Computed values

At the HSE06 hybrid DFT level, wurtzite Al₀.₈₃Sc₀.₁₇N with 16.7% Lu on the cation sublattice (fully relaxed, single Al₃₂Sc₈Lu₈N₄₈ SQS) (remark: this method missed its lab check) shows a calculated band gap (counting any defect levels) of 4.54 eV.
According to optB86b-vdW, a 3-layer stack of BN in Ab Bc Ab stacking (bottom-up stacking notation, uppercase anions) (remark: not checked against measurements) has a calculated band gap of 4.36 eV.
At the HSE06 on r²SCAN+rVV10 geometries level, wurtzite GaN co-doped with Zn (12.5% of cation sites) and Hf (12.5% of cation sites) (fully relaxed, one Ga₃₆Zn₆Hf₆N₄₈ SQS, lowest unconstrained polarization switching pathway found for 48 f.u.) shows a calculated band gap (at the transition state) of 2.44 eV.
At the HSE06 on r²SCAN+rVV10 geometries level, the tetragonal (P42/nmc) phase of Hf₀.₅Zr₀.₅O₂ doped with Gd on 12.5% of cation sites, with 3.12% of the O sites vacant for charge compensation (Hf₁₄Zr₁₄Gd₄O₆₂ SQS supercell, one configuration, matched to the polar phase's (111) plane at -2% biaxial strain, own lowest-energy orientation) (remark: not checked against measurements; the tetragonal cell is distorted, and is tetragonal only on average; nearer to cubic than to tetragonal; 4f levels left out) shows a calculated band gap (counting any defect levels) of 5.63 eV.
According to HSE06 on r²SCAN+rVV10 geometries, the perovskite polymorph of GdScO₃ ((001) epitaxial film at a biaxial misfit strain of -3%, P21/m phase) (remark: not checked against measurements; 4f levels left out) has a calculated band gap of 6.10 eV.
According to HSE06 on r²SCAN+rVV10 geometries, polar orthorhombic (Pca21) HfO2 with Ta on 12.5% of the cation sites and N on 6.25% of the anion sites (stress-free, one quasi-random Hf28Ta4O60N4 cell) (remark: not checked against measurements) has a calculated band gap (counting any defect levels) of 4.47 eV.
According to DD-PBE0 on r²SCAN+rVV10 geometries, anatase TiO₂:Pb (1 Pb replacing Ti, 1 O vacancy, 8-formula-unit cell) (lowest-energy configuration in the search, zero-stress geometry, symmetry Cm) (remark: not checked against measurements; the anatase cell is partly reconstructed) has a calculated band gap of 3.46 eV.
At the HSE06 on r²SCAN+rVV10 geometries level, (Ca, Ti) co-doped layered hexagonal GaN with 8.33% Ca and 8.33% Ti on the cation sites, layers held flat (fully relaxed, single Ga₄₀Ca₄Ti₄N₄₈ SQS) (remark: this method missed its lab check) shows a calculated band gap (counting any defect levels) of 2.62 eV.
According to HSE06 on r²SCAN+rVV10 geometries, polar orthorhombic (Pca21) ZrO₂ with Sc on 12.5% of the cation sites and Ta on 12.5% of the cation sites (no applied stress, one quasirandom Zr₂₄Sc₄Ta₄O₆₄ supercell, single-domain homogeneous reversal by way of the T phase (P4_2/nmc)) has a calculated band gap (at the transition state) of 5.34 eV.
According to r2SCAN meta-GGA, tetragonal (P42/nmc) Hf0.5Zr0.5O2 (clamped to the polar phase's (111) plane at -2% biaxial strain, in its own lowest orientation, one quasi-random Hf16Zr16O64 cell) (remark: not checked against measurements; the tetragonal cell is distorted, and is tetragonal only on average) has a calculated band gap of 4.38 eV.
According to HSE06 on r²SCAN+rVV10 geometries, Al-doped polar orthorhombic Hf₀.₅Zr₀.₅O₂ (Pca2₁) with Al on 6.25% of cation sites and charge-compensating vacancies on 1.56% of O sites (Hf₁₅Zr₁₅Al₂O₆₃ SQS supercell, one configuration, matched to the polar phase's (001) plane at -1% biaxial strain, own lowest-energy orientation) (remark: not checked against measurements) has a calculated band gap (counting any defect levels) of 5.23 eV.
According to HSE06 on r²SCAN+rVV10 geometries, O-deficient, Al-doped monoclinic HfO₂ (P21/c), 6.25% of cation sites holding Al and 1.56% of O sites empty for charge neutrality (Hf₃₀Al₂O₆₃ SQS supercell, one configuration, matched to the polar phase's (001) plane at +1% biaxial strain, own lowest-energy orientation) (remark: not checked against measurements) has a calculated band gap (counting any defect levels) of 5.66 eV.
According to DFT (PBEsol), zb-GaN:Ca,Zr with Ca on 16.7% and Zr on 16.7% of cation sites (fully relaxed, single Ga₃₂Ca₈Zr₈N₄₈ SQS) (remark: the same calculation in HSE06 missed its lab check) has a calculated band gap (counting any defect levels) of 1.45 eV.
According to HSE06 on r²SCAN+rVV10 geometries, polar orthorhombic (Pca2_1) ZrO₂, Gd on 6.25% of cation sites, Ti on 3.12% of cation sites, compensating O vacancies on 1.56% of O sites (fully relaxed, one Zr₂₉Gd₂TiO₆₃ SQS, lowest unconstrained polarization switching pathway found for 32 f.u.) (remark: 4f levels left out) has a calculated band gap (at the transition state) of 4.58 eV.
At the HSE06 on r²SCAN+rVV10 geometries level, Zr-substituted anatase TiO₂ (1 Zr on Ti sites per 8 formula units) ((001) epitaxial film at a biaxial misfit strain of 0%, P-42m phase) (remark: not checked against measurements) shows a calculated band gap of 3.68 eV.
At the DFT-LDA level, O-deficient, Sc-doped monoclinic ZrO₂ (P21/c), 6.25% of cation sites holding Sc and 1.56% of O sites empty for charge neutrality (fully relaxed, single Zr₃₀Sc₂O₆₃ SQS) (remark: not checked against measurements) shows a calculated band gap (counting any defect levels) of 3.39 eV.
At the HSE06 on r²SCAN+rVV10 geometries level, Er-doped polar orthorhombic HfO₂ (Pca2₁) with Er on 6.25% of cation sites and charge-compensating vacancies on 1.56% of O sites (fully relaxed, one Hf₃₀Er₂O₆₃ SQS, lowest unconstrained polarization switching pathway found for 32 f.u.) (remark: 4f levels left out) shows a calculated band gap (at the transition state) of 4.88 eV.
At the DFT (PBEsol) level, polar orthorhombic (Pca21) HfO2 with Ti on 3.12% of the cation sites (stress-free, one quasi-random Hf31TiO64 cell) (remark: not checked against measurements) shows a calculated band gap (counting any defect levels) of 3.02 eV.
At the HSE06 on r²SCAN+rVV10 geometries level, rutile-structured TiO₂ ((001) film at 50% of the full misfit strain on IrO₂, space group P42/mnm) (remark: not checked against measurements) shows a calculated band gap of 3.43 eV.
According to r²SCAN+rVV10, wurtzite Ga₀.₇₅Sc₀.₂₅N with 2.08% Lu on the cation sublattice (fully relaxed, single Ga₃₅Sc₁₂LuN₄₈ SQS) (remark: the same calculation in HSE06 missed its lab check) has a calculated band gap (counting any defect levels) of 2.82 eV.
At the HSE06 on r²SCAN+rVV10 geometries level, Al-doped rutile TiO₂ with 2 Al replacing Ti and 1 O vacancy per 8 formula units (lowest arrangement found, (101) film strained 50% of the way to the lattice of RuO2, space group P1) (remark: not checked against measurements) shows a calculated band gap of 3.81 eV.
At the DD-PBE0 on r²SCAN+rVV10 geometries level, rock-salt MgO with 2 Be for Mg in 16 formula units (one quasi-random cell, (111) film clamped to the lattice of TiN, space group P1) (remark: not checked against measurements) shows a calculated band gap of 7.58 eV.
According to HSE06 on r²SCAN+rVV10 geometries, parallel-stacked 5-layer WSe₂ with an AbA BcB AbA BcB AbA sequence (bottom-up stacking notation, uppercase anions) (remark: not checked against measurements) has a calculated band gap of 1.64 eV.
According to HSE06 on r²SCAN+rVV10 geometries, rock salt GaN with Ca on 25% of the cation sites and Ti on 25% of the cation sites (stress-free, one quasi-random Ga24Ca12Ti12N48 cell) (remark: this method missed its lab check) has a calculated band gap (counting any defect levels) of 2.65 eV.